First-principles data

amorphous HfO2 film surface with an areal OH density of 6.7/nm², reaction HfCl4 → HfCl3* + Cl* at a full inhibitor layer of 1,2,4-triazole (bound by triazole + OH* → C2H2N3* + H2O; 4.2 per nm²), less one molecule per cell,, 1.19 nm² cell | r2SCAN+rVV10 (remark: not checked against measurements; one patch of a glass that a learned potential made) | ΔE_rxn (separated reactants → adsorbed products): -1.54 eV